Task: estimate the B2GP-PLYP-D3(BJ)//ωB97X-D3(BJ) result for the gas-phase dissociative electron attachment e⁻ + Mg(NMe2)(OH) → Mg(NMe2)⁻ + OH (remark: not checked against measurements).
Answer: thermochemical threshold Eth(0 K) 3.55 eV

Q: What does r2SCAN meta-GGA give for Mn substituting for Si at the (011) twin boundary in C54 TiSi2 (3.53 solute atoms per nm², with a the shortest axis and c the longest)?
A: The d_min(Mn-Si) is 2.37 Å, the d_min(Mn-Ti) is 2.57 Å, the Bader charge on the manganese solute is 0.03 e and the expansion normal to the boundary relative to the clean boundary is 0.06 Å.

Task: estimate the DFT-LDA result for Ca-alloyed SrTiO3 perovskite with 4 Ca on the Sr sublattice per 8 formula units (one quasi-random cell, (110) film at 0% biaxial strain, space group Pm) (remark: not checked against measurements; the perovskite cell's tilts and polarity may come from its cation order; for one orientation of the dopants).
Answer: elastic strain energy relative to the stress-free state 1.2 meV per formula unit

Q: What does r2SCAN + T-matrix and Boltzmann transport give for Y(Ga) in indium gallium zinc oxide (ZnInGaO4) [R3m, no. 160] (ordered model, neutral, 1e20 defects/cm³) (remark: this method missed its lab check; the real, disordered material conducts heat much less well)?
A: The average mass-only phonon-defect scattering rate at 0.5 THz is 0.00043 ns⁻¹, the average mass-only phonon-defect scattering rate at 1 THz is 0.0069 ns⁻¹, the average mass-only phonon-defect scattering rate at 1.5 THz is 0.038 ns⁻¹, the average mass-only phonon-defect scattering rate at 2 THz is 0.12 ns⁻¹, the average mass-only phonon-defect scattering rate at 3 THz is 0.26 ns⁻¹ and the average mass-only phonon-defect scattering rate at 4 THz is 2.3 ns⁻¹.

Q: What does LAK + defect scattering theory give for interstitial S in Au [Fm-3m]?
A: The residual resistivity increase per at.% of defects, dilute limit is 9.52 μΩ cm per at.%.

Q: What does PBEsol on HSE06 geometries give for B(Mg) in magnesium oxide (MgO) [Fm-3m, no. 225] (charge 0, spin 1/2, about C3v symmetry, nucleus: Mg with 6 O at 1.96 to 2.13 Å, 4.7 Å from the atom with the most spin, mean of 3 alike)?
A: The ²⁵Mg NQCC is -8.15 MHz and the ∫(ρ↑ − ρ↓) dV over the atom's Voronoi cell is 0.005 electrons.

Q: What does r2SCAN meta-GGA give for polar orthorhombic (Pca21) HfO2 with Gd on 6.25% of the cation sites and compensating vacancies on 1.56% of the O sites ((111) film at +1% biaxial strain, one quasi-random Hf30Gd2O63 cell, single domain, axis 1 the long one and 3 along the polarization as counted from fluorite) (remark: not checked against measurements)?
A: The e33 is -1.28 C/m², the e31 is -2.17 C/m², the e32 is -1.56 C/m², the e15 is -0.37 C/m² and the e24 is 0.57 C/m².

Task: estimate the r2SCAN meta-GGA result for N at the coincidence interface of Ir(111) with N-terminated WC-type TaN(0001) (most stable interstitial site, one solute atom per 1.02 nm², matched at 16:13 surface cells, rotated by 13.9°, TaN strained by 2.7% and 2.7%) (remark: not checked against measurements; an idealized interface, with no sites tried inside the TaN).
Answer: segregation energy from interstitial solution in bulk iridium (negative when the solute is bound) -1.46 eV

Q: What does r2SCAN meta-GGA give for the bcc Mo(110) / 4 atomic planes of bcc Ta(110) / fcc Cu(111) junction (listed from the bottom up, matched at 7:7:9 surface cells, strained by up to 3.9%, each crystal's close-packed rows turned from the last one's by 0° then 6°) (remark: an idealized interface)?
A: The Mo–Ta interlayer distance (Mo underneath) is 2.29 Å and the Mo–Ta distance of closest approach between the Ta interlayer and the Mo beneath it is 2.78 Å.

Q: What does HSE06 hybrid DFT give for Cl(N) in Al7BN8 [Cm, no. 8] (an ordered alloy, on the 2a site with 1 B + 3 Al neighbours at a mean 1.83 Å, with the pure elements as reservoirs) (remark: a lower state may be missing; not checked against measurements)?
A: The formation energy ΔEf with the Fermi level at the center of the bandgap is 2.66 eV, the defect charge state q (EF at midgap) is 2 e and the ΔEf(q = +2) with the Fermi energy at the VBM is -2.39 eV.

Task: estimate the CCSD(T)//ωB97X-D3(BJ) result for O⁻ formation from gaseous ZrO(OH)2 by electron-induced ion-pair dissociation, leaving Zr(OH)2⁺ (remark: not checked against measurements).
Answer: thermochemical threshold Eth(0 K) 12.36 eV

Task: estimate the r2SCAN meta-GGA result for an O vacancy with added 2 F near the interface of amorphous HfO2 on amorphous InGa3Zn2O8 (1.0 Å into the amorphous HfO2 from interface 1) (remark: one site in one model; one charge is only metastable; the glass itself may hold the carrier; the same calculation in HSE06 missed its lab check).
Answer: (+2/0) charge transition level above the a-InGa3Zn2O8 VBM 0.12 eV and (+1/0) charge transition level above the a-InGa3Zn2O8 VBM -0.36 eV

Task: estimate the DFT-LDA result for Sc-doped wurtzite AlN with Sc on 25% of cation sites ((0001) film at -2% biaxial strain, one quasi-random Al36Sc12N48 cell, single domain) (remark: not checked against measurements).
Answer: stiffness tensor element c11 347 GPa, stiffness tensor element c12 172 GPa, stiffness tensor element c13 141 GPa, stiffness tensor element c33 287 GPa and stiffness tensor element c44 89 GPa

Task: estimate the r2SCAN meta-GGA result for Si(i) in α-quartz germania [P3121, no. 152] (remark: a lower state may be missing; the spin is unsure).
Answer: no. of unpaired e⁻ (charge 0) 0.0

Task: estimate the r2SCAN + a Boltzmann size-effect model result for Au3Zr [Pmmn, no. 59] ((001) top surface, current in that plane and perpendicular to [100], single crystal with fully diffuse surfaces, with the a axis shorter than b) (remark: not checked against measurements; its bulk resistivity comes from a calculation that missed its lab check).
Answer: thin-film resistivity at 295 K and 5 nm thickness 26.0 μΩ cm, thin-film resistivity at 295 K and 10 nm thickness 22.9 μΩ cm and thin-film resistivity at 295 K and 20 nm thickness 21.4 μΩ cm

Task: estimate the r2SCAN+rVV10 result for wurtzite AlN with La on 8.33% of the cation sites ((0001) film at +3% biaxial strain, one quasi-random Al44La4N48 cell, lowest unconstrained path found for polarization reversal in 48 formula units) (remark: not checked against measurements).
Answer: barrier height for polarization switching 55.5 meV per formula unit

Task: estimate the RPBE on rescaled PBEsol geometries result for the [1-10] step on the (110) surface of molybdenum (Mo) [Im-3m, no. 229] (unreconstructed, one layer high) (remark: the same calculation in r2SCAN+rVV10 missed its lab check).
Answer: step energy per unit length normalized to that of the step along [1-11] 1.09 and isolated-step energy per unit length (extrapolated from terrace widths of 4.7 to 14.1 Å) 157.2 meV/Å

Task: estimate the RPBE-D3//r2SCAN+rVV10 result for H2O adsorbed on the clean α-Al2O3(0001) surface (coverage 0.73 per nm², intact).
Answer: E_ads (negative for stable adsorption) -1.16 eV

Q: What does DFT-LDA give for polar orthorhombic (Pca21) ZrO2 with Gd on 6.25% of the cation sites and compensating vacancies on 1.56% of the O sites ((111) film at 0% biaxial strain, one quasi-random Zr30Gd2O63 cell) (remark: not checked against measurements)?
A: The mean static dielectric constant at fixed strain is 27.8, the out-of-plane static dielectric constant at fixed strain is 26.8, the average high-frequency dielectric constant ε∞ is 5.41, the static dielectric constant along the long a axis at fixed strain is 21.3, the constant-strain static dielectric constant, b-axis component is 27.3 and the static dielectric constant along the polar c axis at fixed strain is 34.9.

Q: What does r2SCAN-D4//rev-vdW-DF2 give for Mn(CO)4(NO) as a crystalline solid (molecular crystal, space group C2/c, 2 formula units per primitive cell) (remark: the same calculation in rev-vdW-DF2 missed its lab check on differences between like compounds; the crystal's bond lengths may be wrong, to judge by measurements)?
A: The sublimation energy at 0 K without ZPE is 60.0 kJ/mol, the heat of sublimation at 298 K is 55.2 kJ/mol and the change in D4 dispersion energy on sublimation (static, gas minus crystal) is 36.2 kJ/mol.

Task: estimate the HSE06 hybrid DFT result for C(P) in zinc-blende boron phosphide (remark: not checked against measurements).
Answer: highest thermodynamically stable charge state 0.00 e and lowest stable charge state q -1 e

Task: estimate the r2SCAN+rVV10 result for anatase TiO2 with 2 Sc for Ti and 2 Ta for Ti in 8 formula units (lowest arrangement found, stress-free, space group P-1) (remark: not checked against measurements).
Answer: average bond length at the Ti sites 1.956 Å, CN_eff(Ti) 5.9, average bond length at the Sc sites 2.067 Å, CN_eff(Sc) 5.9, average bond length at the Ta sites 1.969 Å and CN_eff(Ta) 5.8

Q: What does r2SCAN+rVV10//rev-vdW-DF2 give for the reaction Ir(C2H4)2(Cp)* → Ir(cyclo[CCHCHCHCH])(C2H4)2* + H* on Ir(211) (remark: the same calculation in rev-vdW-DF2 missed its lab check; it probably has a faster way to split; no saddle was found on the path)?
A: The maximum energy along the proposed reaction path, relative to the adsorbed reactant is 0.52 eV and the apparent barrier along the proposed path, referenced to the gas-phase reactant is -3.76 eV.

Task: estimate the ωB97M-V//ωB97X-D3(BJ) result for gas-phase cleavage of the parent ion MoF2Cl2⁺ into the fragment ion MoFCl2⁺ and atomic F (remark: not checked against measurements).
Answer: energy of dissociation at 0 K 4.54 eV

Task: estimate the TASK on r2SCAN geometries result for the single Shockley stacking fault (1SSF) (4,2) on the (0001) plane of silicon carbide (SiC) [P63mc, no. 186] (6H polytype, Zhdanov numbers counted towards the Si face, under 3% compressive strain along the plane's normal, counting the work against that constant stress, repeated every 44 Å) (remark: not checked against measurements; a shift away from the gap comes only from the repetition).
Answer: calculated band-gap shrinkage 0.245 eV, valence band maximum relative to that of the perfect crystal -0.010 eV and conduction band offset relative to the perfect crystal (positive upward) -0.255 eV

Task: estimate the PBEsol on HSE06 geometries result for B on Ga's site next to a vacancy of Ga in wurtzite GaN [P63mc] (charge -1, spin 1, about C1 symmetry, nucleus: N with 1 B at 1.60 Å and 2 Ga at 1.99 to 2.00 Å, with the most spin).
Answer: a_iso(¹⁴N) 11.7 MHz, ¹⁴N anisotropic hyperfine constant b (A∥ = a + 2b) 15.7 MHz, ¹⁴N quadrupole coupling constant e²qQ/h 2.32 MHz and ∫(ρ↑ − ρ↓) dV over the atom's Voronoi cell 0.678 electrons

Q: What does LAK on r2SCAN geometries give for an O atom (bonded to 3 In and 1 Zn at 1.99 to 2.27 Å) in amorphous In-Ga-Zn-O (In:Ga:Zn = 3:2:1) (defect-free, quenched sample 2) (remark: such values missed their lab check; a learned potential made the glass)?
A: The C_Q (e²qQ/h) of ¹⁷O is 1.72 MHz.

Task: estimate the rev-vdW-DF2 result for the reaction H2* → 2 H* on Sc/Si-terminated ScSi(010) (axes c < a < b) (remark: the program warned about an electronic state).
Answer: hydrogen–hydrogen distance in the transition structure (bond being broken) 1.36 Å, ν_imag of the transition state (magnitude, slab frozen) 952 cm⁻¹, net adsorbate charge at the transition state from Bader analysis -0.79 e and ZPE(TS) − ZPE(reactant state) -0.13 eV

Q: What does r2SCAN meta-GGA give for an In atom (bonded to 4 O; 2.60 Å from the defect) at interstitial H (charge +1; as a hydroxyl; nearest metals In at 2.6 Å, In at 2.8 Å, In at 2.8 Å, In at 3.0 Å and Ga at 3.1 Å) in amorphous In-Ga-Zn-O (In:Ga:Zn = 2:1:1) (remark: not checked against measurements; a learned potential made the glass; without the cell's charged background, about 0.2 eV higher per unit of positive charge; with the core hole its sign may differ)?
A: The In 1s binding energy shift without final-state effects, relative to the In average in the defect-free film is 0.39 eV and the initial-state In 1s core-level binding energy shift relative to the same atom in the defect-free structure is 0.27 eV.

Task: estimate the transition-state theory on r2SCAN+rVV10 result for (1-ethyl-1,4-cyclohexadiene)(ethylbenzene)ruthenium adsorbed on a full inhibitor layer of butylphosphonic acid (bound by BuPO3H2 + OH* → PC4H10O3* + H2O; 3.4 per nm²), less one molecule per cell, on amorphous SiO2 with 4.1 OH per nm² (1.45 nm² cell, gas at 10 Pa) (remark: not checked against measurements; one patch of a glass that a learned potential made; the slab has a lower form; with estimated vibrations).
Answer: log10 of the equilibrium site occupancy (fraction of sites) by the intact molecule at 250 °C, neglecting reactions -7.0

Task: estimate the HSE06 on r2SCAN geometries result for an O atom (neighbours Ga at 1.81 Å (which has 3 O), Zn at 1.94 Å (4 O), Zn at 2.02 Å (4 O); 2.66 Å from the defect) at an O vacancy (charge +1; the missing O was bonded to 2 Ga and 1 Zn; nearest metals Ga at 1.4 Å, Ga at 1.7 Å, Zn at 2.6 Å, Zn at 3.1 Å and Zn at 3.2 Å) in a-GaZnO (Ga:Zn = 1:5) (remark: a learned potential made the glass; the structure isn't a minimum in HSE06; this form is never the stable one in HSE06).
Answer: spin-up minus spin-down s-electron count in the atomic PAW sphere 0.005 electrons and atomic p spin population (PAW sphere) 0.097 electrons

Q: What does r2SCAN on HSE06 geometries give for Cu(Zr) in baddeleyite (zirconium dioxide) (charge 0, spin 1/2, about C1 symmetry, nucleus: Zr with 7 O at 2.04 to 2.27 Å, 4.74 Å from the atom with the most spin) (remark: not checked against measurements)?
A: The CQ(⁹¹Zr) is -38.5 MHz.